{"formula": "hydroxylated SiO₂(101) in the α-cristobalite phase with 4.9 single (Q³) silanol sites per nm²", "case": "reaction O-H* + MoOCl4 → O-MoCl4(OH)*, 1.63 nm² supercell, gas pressure 10 Pa", "xc": "transition-state theory on ωB97M-V//r2SCAN+rVV10", "remark": "r2SCAN+rVV10 missed its lab check on sticking probabilities; a higher saddle may lie on the way; with estimated vibrations", "log10 of the surface reaction rate constant relative to the adsorbed state, k in s⁻¹, T = 250 °C": 4.4}
{"formula": "OH-terminated amorphous Al₂O₃ (7.2 OH nm⁻²)", "case": "reaction MoOF4 → MoOF3* + F* at a full inhibitor layer of acetylacetone (enol) (bound by Hacac + OH* → C5H7O2* + H2O; 3.6 per nm²), less one molecule per cell,, 1.11 nm² supercell, gas pressure 10 Pa", "xc": "transition-state theory on rev-vdW-DF2//r2SCAN+rVV10", "remark": "not checked against measurements; from a constrained structure, not a true saddle; one patch of a glass that a learned potential made; the slab has a lower form; the true top may be higher; with estimated vibrations", "log10 of the surface reaction rate constant relative to the adsorbed state, k in s⁻¹, T = 400 °C": 11.0}
{"formula": "clean Ru(0001)", "case": "reaction RuCpEt(CO)2 → Ru(C5H5)Et(CO)* + CO* (RuCpEt(CO)2 = dicarbonyl(cyclopentadienyl)(ethyl)ruthenium) at a full inhibitor layer of acetylacetone (enol) (bound by Hacac → C5H7O2* + ½ H2; 2.5 per nm²), less one molecule per cell,, 1.57 nm² supercell, gas pressure 10 Pa", "xc": "transition-state theory on rev-vdW-DF2//r2SCAN+rVV10", "remark": "not checked against measurements; from a constrained structure, not a true saddle; the top may be a constrained point on the way into the layer; with estimated vibrations", "log10 of the surface reaction rate constant relative to the adsorbed state, k in s⁻¹, T = 250 °C": 5.3}
{"formula": "β-Si₃N₄(0001) with 6.0 OH/nm² and 6.0 NH/nm²", "case": "reaction O-H* + Hf(MeCp)2Me(OMe) → O-Hf(MeCp)2Me* + MeOH (Hf(MeCp)2Me(OMe) = methoxo(methyl)bis(methylcyclopentadienyl)hafnium), 1.50 nm² supercell, gas pressure 10 Pa", "xc": "transition-state theory on HSE06-D3(BJ)//r2SCAN+rVV10", "remark": "r2SCAN+rVV10 missed its lab check on sticking probabilities; the slab has a lower form", "log10 of the surface reaction rate constant relative to the adsorbed state, k in s⁻¹, T = 250 °C": 3.4}
{"formula": "bare Pt(111)", "case": "reaction Hf(NMe2)4 → Hf(NMe2)3* + NMe2* (Hf(NMe2)4 = tetrakis(dimethylamido)hafnium) at a full inhibitor layer of butanethiol (bound by BuSH → C4H9S* + ½ H2; 5.4 per nm²), 1.67 nm² cell, gas at 10 Pa", "xc": "transition-state theory on optB88-vdW//r2SCAN+rVV10", "remark": "not checked against measurements; a surface atom is drawn up, over an unknown barrier; from a constrained structure, not a true saddle; with estimated vibrations", "log10 of the surface reaction rate constant relative to the adsorbed state, k in s⁻¹, T = 250 °C": -25.0}
{"formula": "OH-terminated amorphous HfO₂ (6.7 OH nm⁻²)", "case": "reaction MoO2Cl2 → MoO2Cl* + Cl* at a full inhibitor layer of trimethoxy(propyl)silane (bound by Si(nPr)(OMe)3 + H* → SiC5H13O2* + CH4O; 2.5 per nm²), less one molecule per cell,, 1.19 nm² supercell, gas pressure 10 Pa", "xc": "transition-state theory on HSE06-D3(BJ)//r2SCAN+rVV10", "remark": "not checked against measurements; from a constrained structure, not a true saddle; one patch of a glass that a learned potential made; with estimated vibrations", "log10 of the surface reaction rate constant relative to the adsorbed state, k in s⁻¹, T = 400 °C": 10.0}
{"formula": "bare W(110)", "case": "reaction HfCp(NMe2)3 → Hf(C5H5)(NMe2)2* + NMe2* (HfCp(NMe2)3 = (cyclopentadienyl)tris(dimethylamido)hafnium) at a full inhibitor layer of trimethylamine (bound by NMe3 → C3H8N* + ½ H2; 3.4 per nm²), 1.48 nm² cell, gas at 10 Pa", "xc": "transition-state theory on optB88-vdW//r2SCAN+rVV10", "remark": "not checked against measurements; from a constrained structure, not a true saddle; with estimated vibrations", "log10 of the surface reaction rate constant relative to the adsorbed state, k in s⁻¹, T = 250 °C": -29.6}
{"formula": "amorphous Ta2O5 with 4.7 OH per nm²", "case": "reaction HfCp2Cl2 → Hf(C5H5)2Cl* + Cl* (HfCp2Cl2 = dichlorobis(cyclopentadienyl)hafnium), 1.27 nm² cell, gas at 10 Pa", "xc": "transition-state theory on optB88-vdW//r2SCAN+rVV10", "remark": "r2SCAN+rVV10 missed its lab check on sticking probabilities; one patch of a glass that a learned potential made; the slab has a lower form", "log10 of the surface reaction rate constant relative to the adsorbed state, k in s⁻¹, T = 250 °C": 7.0}
{"formula": "clean Mo(110)", "case": "reaction [O]* + Mo(CO)6 → [O]Mo(CO)5* + CO at a full inhibitor layer of CF3COOH (bound by CF3COOH → C2OF3* + O* + ½ H2; 3.9 per nm²), 1.54 nm² supercell, gas pressure 10 Pa", "xc": "transition-state theory on optB88-vdW//r2SCAN+rVV10", "remark": "not checked against measurements; with estimated vibrations", "log10 of the surface reaction rate constant relative to the adsorbed state, k in s⁻¹, T = 250 °C": -10.5}
{"formula": "clean Cu(111)", "case": "reaction Hf(NMe2)4 → Hf(NMe2)3* + NMe2* (Hf(NMe2)4 = tetrakis(dimethylamido)hafnium) at a full inhibitor layer of HCOOH (bound by HCOOH → CHO2* + ½ H2; 6.7 per nm²), 1.48 nm² supercell, gas pressure 10 Pa", "xc": "transition-state theory on optB88-vdW//r2SCAN+rVV10", "remark": "not checked against measurements; a lower path may exist; the inhibitors move aside, over an unknown barrier; with estimated vibrations", "log10 of the surface reaction rate constant relative to the adsorbed state, k in s⁻¹, T = 250 °C": 5.7}
{"formula": "OH/H-terminated Si(100)-(2×1) (one of each per dimer, all OH on the same side of the dimer row)", "case": "reaction BuSH → SBu* + H* (by S-H scission, opening one of the surface's Si-Si bonds; BuSH = butanethiol), 1.18 nm² supercell, gas pressure 10 Pa", "xc": "transition-state theory on rev-vdW-DF2//r2SCAN+rVV10", "remark": "this method missed its lab check on sticking probabilities; with estimated vibrations", "log10 of the surface reaction rate constant relative to the adsorbed state, k in s⁻¹, T = 250 °C": -2.7}
{"formula": "OH-terminated amorphous TiO₂ (4.1 OH nm⁻²)", "case": "reaction MoCl5 → MoCl4* + Cl* at a full inhibitor layer of butanethiol (bound by BuSH + OH* → C4H9S* + H2O; 2.7 per nm²), less one molecule per cell,, 1.46 nm² supercell, gas pressure 10 Pa", "xc": "transition-state theory on rev-vdW-DF2//r2SCAN+rVV10", "remark": "not checked against measurements; from a constrained structure, not a true saddle; one patch of a glass that a learned potential made; the top may be a constrained point on the way into the layer; with estimated vibrations", "log10 of the surface reaction rate constant relative to the adsorbed state, k in s⁻¹, T = 400 °C": 3.1}
{"formula": "TiN (100), bare", "case": "reaction [C2H3O2]* + Hf(NMe2)4 → NMe2* + [C2H3O2]Hf(NMe2)3* (Hf(NMe2)4 = tetrakis(dimethylamido)hafnium) at a full inhibitor layer of acetic acid (bound by AcOH → C2H3O2* + ½ H2; 5.6 per nm²), 1.78 nm² supercell, gas pressure 10 Pa", "xc": "transition-state theory on optB88-vdW//r2SCAN+rVV10", "remark": "not checked against measurements; from a constrained structure, not a true saddle; its electronic state is in doubt; with estimated vibrations", "log10 of the surface reaction rate constant relative to the adsorbed state, k in s⁻¹, T = 250 °C": -23.9}